Calculated properties

HfS3 (001)/InSe (0001) (P6_3/mmc) by r2SCAN+rVV10 => interfacial work of separation 0.288 J/m^2, closest atomic contact across the interface 3.63 Å, dipole potential step across the interface -0.0655 eV
In (101)/GaSb (110), coincidence cell 3 by r2SCAN+rVV10 (remark: this method failed a lab check: work of separation) => interfacial work of separation 0.770 J/m^2
Cs (110)/Ti5Si3 (10-10) by r2SCAN+rVV10 => interfacial work of separation 0.952 J/m^2, closest atomic contact across the interface 3.62 Å, ΔΦ (Cs relative to Ti5Si3) -2.53 eV
Fm-3m CaF2(110) on Pnma YAlO3(100), fit 2 by r2SCAN+rVV10 => interfacial work of separation 1.32 J/m^2, closest atomic contact across the interface 2.17 Å, dipole potential step across the interface -0.903 eV
P-3m1 MgO2H2(0001) on P-3m1 CaMg2Sb2(0001) by r2SCAN+rVV10 => interfacial work of separation 0.553 J/m^2, closest atomic contact across the interface 2.18 Å, dipole potential step across the interface -3.03 eV
Al (110)/Co2MnSi (110) by r2SCAN+rVV10 => interfacial work of separation 3.44 J/m^2, closest atomic contact across the interface 2.38 Å, ΔΦ (Al relative to Co2MnSi) -0.664 eV
BaF2 (110)/Te (10-10), coincidence cell 2 by r2SCAN+rVV10 => interfacial work of separation 0.229 J/m^2, closest atomic contact across the interface 3.08 Å, dipole potential step across the interface -0.424 eV
PtSn2 (111)/Ta2Se (001) by r2SCAN+rVV10 => interfacial work of separation 0.514 J/m^2, closest atomic contact across the interface 2.97 Å, ΔΦ (PtSn2 relative to Ta2Se) 0.579 eV